{"formula": "amorphous SiO2 with 4.1 OH per nm²", "case": "reaction O-H* + MoOF4 → O-MoOF3* + HF at a full inhibitor layer of bis(dimethylamino)dimethylsilane (bound by SiMe2(NMe2)2 + H* → SiC4H12N* + C2H7N; 2.1 per nm²), 1.45 nm² cell", "xc": "r²SCAN+rVV10", "remark": "one patch of a glass that a learned potential made; the slab has a lower form", "Bader atomic charge of the Mo atom taking part in the reaction, at the transition state [e]": 3.02, "Bader atomic charge of the F atom taking part in the reaction, at the transition state [e]": -0.75}
{"formula": "clean Si(001)-2×1, strained by +3.0% in its plane", "case": "reaction Si2H6(g) → SiH3* + SiH3* (dissociative adsorption; the two halves go to facing atoms of two dimer rows) at whichever two nearby dimer atoms give the lowest path (bare Si and bare Si), 2.51 nm² cell", "xc": "transition-state theory on HSE06-D3(BJ)//r²SCAN+rVV10", "remark": "r2SCAN+rVV10 missed its lab check on barriers; a bare dimer is flat rather than buckled in some state; a barrierless path may exist; a spin crossing wasn't calculated; its electronic state is in doubt; on this stretched face a flat dimer may be lower", "log10 of the rate constant in s⁻¹ from the adsorbed state at 800 °C": 10.0, "log10 of the rate constant in s⁻¹ from the adsorbed state at 1000 °C": 10.4}
{"formula": "amorphous HfO2 with 6.7 F per nm²", "case": "N atom (bonded to 2 C, and to Hf of the surface) of intact adsorbed pyridine, coverage 0.84 per nm²", "xc": "r²SCAN+rVV10", "remark": "one small patch, and a learned potential made the glass; the surface is metastable, as it has a lower form", "shortest N–C bond length [angstrom]": 1.34, "longest N-C bond distance [angstrom]": 1.35, "distance from adsorbate N to the bonded surface Hf atom [angstrom]": 2.46, "vertical position with respect to the top non-H surface atom prior to adsorption [angstrom]": -1.5}
{"formula": "gas-phase reaction Sb(OMe)3 + NH3 → Sb(NH2)(OMe)2 + MeOH", "xc": "transition-state theory on ωB97M(2)//PBE0-D3(BJ)", "remark": "not checked against measurements; the barrier from the reactants' complex may be much higher", "log10(k′/s⁻¹), with k′ the pseudo-first-order rate constant at 100 Pa co-reactant and 200 °C": -4.6, "log10(k′/s⁻¹), with k′ the pseudo-first-order rate constant at 100 Pa co-reactant and 300 °C": -3.4, "log10(k′/s⁻¹), with k′ the pseudo-first-order rate constant at 100 Pa co-reactant and 400 °C": -2.6}
{"formula": "diffusion of the Si vacancy along the coincidence interface of Si-terminated NiSi2(111) with Si-terminated 3C-SiC(111)", "case": "matched at 9:13 surface cells, rotated by 13.9°, SiC strained by 2.9% and 2.9%", "xc": "r2SCAN meta-GGA", "remark": "this method missed its lab check; an idealized interface", "defect formation energy at the boundary minus that of the same defect in bulk NiSi2 [eV]": 0.31}
{"formula": "diamond (carbon)", "case": "Ga_{i} migration, path: the lowest for long-range travel along one line, charge +1", "xc": "r2SCAN meta-GGA", "remark": "a rival form or path lies close; this method missed its lab check", "migration volume ΔV_m = ∂E_m/∂P [Å3]": -0.5, "strain derivative of the migration barrier for biaxial strain in the (001) plane (tensile positive), minimum over orientations [meV/%]": -68, "rate of change of the diffusion barrier with equibiaxial tensile strain in the (001) plane, highest value over orientations [meV/%]": 72, "minimum strain derivative of the migration barrier over orientations, uniaxial stress along [110] (tensile strain positive) [meV/%]": -460, "maximum strain derivative of the migration barrier over orientations, uniaxial stress along [110] (tensile strain positive) [meV/%]": 393}
{"formula": "tetragonal (P42/nmc) HfO2 with Ba on 3.12% of the cation sites and compensating vacancies on 1.56% of the O sites", "case": "clamped to the polar phase's (111) plane at -2% biaxial strain, in its own lowest orientation, one quasi-random Hf31BaO63 cell", "xc": "DFT-LDA", "remark": "the same calculation in r2SCAN+rVV10 missed its lab check; the tetragonal cell is distorted, and is tetragonal only on average", "energy above the polar Pca2_1 film [meV per formula unit]": 23.8}
{"formula": "fcc Cu(111) / 1 atomic plane of bcc Ta(110) / fcc Cu(111) junction", "case": "listed from the bottom up, matched at 14:10:14 surface cells, strained by up to 2.1%, each crystal's close-packed rows turned from the last one's by 9° then 9°, the two leads aligned", "xc": "GGA-PBEsol", "remark": "the same calculation in r2SCAN missed its lab check; an idealized interface; a layer is distorted or partly rebuilt; a lower structure may exist", "work of adhesion between the Ta and the upper Cu [J/m^2]": 4.15}
{"formula": "the gas-phase dissociative ionization e⁻ + CdO → Cd + O⁺ + 2 e⁻", "xc": "ωB97M-V//ωB97X-D3(BJ)", "remark": "not checked against measurements; unsure, as CCSD(T) disagrees; spin-contaminated; the neutral has a lower form", "thermochemical threshold E_th(0 K) [eV]": 14.62}
{"formula": "ordered Hf0.5Zr0.5O2", "sg": "P-1", "case": "Gd_{Zr} defect, an ordered alloy", "xc": "r²SCAN with HSE06 band edges", "remark": "this method missed its lab check", "highest stable defect charge state [e]": 1, "lowest charge state that is stable [e]": -1}
{"formula": "monoclinic zirconium(IV) oxide", "sg": "P2_1/c", "case": "Cl_{O} defect, charge +2, spin 1/2, on the O site with 3 Zr at a mean 2.09 Å, about C1 symmetry, nucleus: Zr with 7 O at 2.05 to 2.31 Å, 2.15 Å from the atom with the most spin", "xc": "DD-PBE0 on HSE06 geometries", "remark": "this charge is never the stable one; the isotropic part is numerically unsure by about 3 MHz; the isotropic part lacks core polarization", "⁹¹Zr isotropic hyperfine coupling constant [MHz]": 10.1}
{"formula": "gaseous AlMe2(nPr)", "case": "name: dimethyl(propyl)aluminium", "xc": "ωB97M-V without VV10//ωB97X-D3(BJ)", "μ [D]": 0.21}
{"formula": "W(001)/Hf0.5Zr0.5O2 (orthorhombic)/W(001) + 6.0 O/nm²", "case": "Cl on O's site (1.5 Å into the orthorhombic Hf0.5Zr0.5O2 from the electrode's outer plane that the polarization points towards; nearest its centre are Cl at 0.0 Å, W at 2.4 Å and Zr at 2.5 Å) in a stack", "xc": "PBEsol on r²SCAN geometries", "remark": "atoms' shifts narrowly missed their lab check; one small model of the interface; the stack has a lower, rebuilt form; includes a wider rearrangement of the stack", "initial-state contribution to the defect-induced Zr 3d binding-energy shift of an atom 3.4 Å from the defect's center [eV]": 0.10, "initial-state contribution to the defect-induced W 4f binding-energy shift of an atom 3.7 Å from the defect's center [eV]": -0.07, "initial-state contribution to the defect-induced O 1s binding-energy shift of an atom 3.8 Å from the defect's center [eV]": 0.04}
{"formula": "W at the Σ5 (310)[001] symmetric tilt grain boundary in fcc Ir", "case": "substituting for Ir, 1.07 solute atoms per nm²", "xc": "r2SCAN meta-GGA", "nearest-neighbour W–Ir spacing (minimum) [angstrom]": 2.62, "Bader charge on the tungsten solute [e]": 1.40, "segregation-induced normal expansion of the grain boundary, relative to the undecorated boundary [angstrom]": 0.00}
{"formula": "aqueous [Mn(C2H6O7P2)(H2O)4] complex", "case": "octahedral, sextet, ligand bound by 2 phosphoryl O, protonated at alcohol O and phosphoryl O ×2; ligand, in any protonation state: 1-hydroxyethane-1,1-diphosphonate", "xc": "ωB97M-V/SMD//B3LYP-D4 with no outer waters", "energy of the highest occupied molecular orbital [eV]": -9.280, "energy of the lowest unoccupied molecular orbital (which may be diffuse) [eV]": 0.535, "implicit-solvent free energy of solvation [kJ mol⁻¹]": -213.2, "electric dipole moment [D]": 13.99}
{"formula": "OH/4H-SiC(0001) (1 OH per surface Si site)", "case": "etch step (*C)3Si(OH) + HBr(g) → (*C)3SiBr + H2O(g) (HBr replacing OH), 0.98 nm² cell", "xc": "rev-vdW-DF2//r²SCAN+rVV10", "remark": "r2SCAN+rVV10 missed its lab check on barriers; a higher saddle may lie on the way; on the hexagonally stacked one of this polytype's two terraces; the saddle covers only a later part of the step; the saddle covers only part of the step; the saddle may be that of another motion", "transition-state energy relative to the adsorbed products [eV]": 2.13}
{"formula": "clean Ru(0001)", "case": "band of the antisymmetric Mo-O stretch of O bonded to Mo and Ru (one mode per cell) at the reacting site after the step MoO2Cl2 → MoO2Cl* + Cl*, 1.0 nm² cell", "xc": "rev-vdW-DF2", "remark": "not checked against measurements; the product may have lower forms", "IR intensity per cell with the field normal to the surface [km/mol]": 0.0}
{"formula": "iridium monosilicide", "sg": "Pnma", "case": "N_{i} migration, at the highest saddle for diffusion along [010], N next to 2 Si", "xc": "r2SCAN meta-GGA", "lower vibrational energy ħω of N perpendicular to the migration path (host atoms fixed) [meV]": 45, "higher vibrational energy ħω of N perpendicular to the migration path (host atoms fixed) [meV]": 121}
{"formula": "Mo(CO) adsorbed on Mo(321) precovered with 10.8 N per nm²", "case": "1.11 nm² cell", "xc": "rev-vdW-DF2", "remark": "the surface itself rearranges; the layer has a lower arrangement that the search missed; the search may have missed a lower arrangement of the layer", "total net Bader charge summed over the adsorbate atoms [e]": 0.62, "change in surface work function after adsorption [eV]": -0.11, "highest adsorbate normal-mode frequency (harmonic approximation) [cm⁻¹]": 1917}
{"formula": "adsorbed CoH(PF3)2 on Co/Si-terminated CoSi(100)", "xc": "r²SCAN+rVV10//rev-vdW-DF2", "remark": "the same calculation in rev-vdW-DF2 missed its lab check; the slab's lower magnetic state isn't used", "formation energy referenced to solid Co and gas-phase HF, PH3 and H2 [eV]": -6.31}
{"formula": "the reaction SiFCH3* → CH3* + SiF* on Si-terminated Mo3Si(110)", "xc": "optB88-vdW//rev-vdW-DF2", "remark": "the same calculation in rev-vdW-DF2 missed its lab check", "activation energy from the adsorbed reactant [eV]": 1.11}
{"formula": "indium mononitride", "sg": "P6_3mc", "case": "Ca_In at the (0001) I2 stacking fault, charge -1", "xc": "HSE06 on r²SCAN geometries", "remark": "not checked against measurements", "dopant segregation energy at the site closest to the fault plane, taken from the side of the polar fault with the lower dopant energy, negative values meaning segregation is favored [eV]": 0.121, "dopant segregation energy at the most favorable site near the fault, taken from the side of the polar fault with the lower dopant energy, negative values meaning segregation is favored [eV]": 0.049}
{"formula": "hcp-Ru/rock-salt-TiN/hcp-Ru stack with (0001) electrodes and an 15-atomic-layer, N-terminated TiN(111) barrier", "case": "listed from the bottom up, matched at 9:7:9 surface cells, strained by up to 1.6%, each crystal's close-packed rows turned from the last one's by 19° then 19°", "xc": "r2SCAN meta-GGA", "remark": "an idealized interface", "spacing between the last plane of the lower Ru and the terminal TiN plane [angstrom]": 1.77, "min. Ru-N interatomic distance, Ru/TiN (bottom interface) [angstrom]": 2.00, "min. Ru-Ti interatomic distance, Ru/TiN (bottom interface) [angstrom]": 2.83}
{"formula": "aqueous oxidation of the Si-Si bond of SiH2-SiH2 in the ring SiH2(SiH2)4 (a cluster model of amorphous silicon) by HO2⁻", "case": "3 further explicit waters, etchant at 1 mol/L, multistep oxidation", "xc": "LC-ωPBE-D3(BJ)/SMD//B3LYP-D4", "remark": "this method missed its lab check", "complexation free energy at 25 °C (reactant complex minus separated reactants) [kJ mol⁻¹]": 20.3, "Gibbs energy of activation Δ‡G for TS1 measured from the isolated reactants (formation of the Si-O bond, 25 °C) [kJ mol⁻¹]": 32.6, "Gibbs free energy of the intermediate (adduct) relative to the separated reactants at 25 °C [kJ mol⁻¹]": 20.6, "Gibbs free energy of TS2 (Si–O formation, Si–Si and O–O cleavage, H transfer) relative to the separated reactants at 25 °C [kJ mol⁻¹]": 79.9, "relative free energy of the product complex (PC) at 25 °C, with the sum of the isolated reactants set to zero [kJ mol⁻¹]": -485.6}